With r2SCAN, we obtain for LiPuNS [No. 166] a magnetisation μ_0M of 0.72 T.
Calculations on a zinc tin antimonide (100) (I-42d)/gallium antimonide (100) (F-43m) stack, fit 2 with HSE06 (remark: not checked against measurements) yield a valence band offset of ZnSnSb2 with respect to GaSb of 0.07 eV.